Computed values

r²SCAN+SOC predicts that the (0 1 0) facet of BaPd2Ga (Pmmn) (13.9 Å thick layer) has a work function of 3.4 eV.
HSE06 gives the (0 0 1) facet of Fe4PdNi7 (P-1) (12.3 Å thick layer) a work function of 4.8 eV.
HSE06 predicts that the (1 1 0) facet of Ti2MoPd (Fm-3m) (6.6 Å thick layer) has a work function of 4.5 eV.
HSE06 gives a thin film exposing the (10-11) face of RhPt (around 9 Å thick, {533} surface in the parent cubic setting) a work function of 5.3 eV.